According to PBEsol on HSE06 geometries, a manganese atom occupying a gallium lattice site adjacent to a gallium vacancy in wurtzite GaN (charge -3, spin 2, about Cs symmetry, nucleus: Mn with 4 N at 1.83 to 2.07 Å, part of the defect and with the most spin) (remark: transition-metal guests' couplings missed their lab check; may be spin-contaminated; the orbital term is left out, and may be large) has a ⁵⁵Mn Fermi contact parameter of -78.1 MHz and a dipolar part T of the ⁵⁵Mn hyperfine interaction (A∥ = a_iso + 2T) of -21.6 MHz.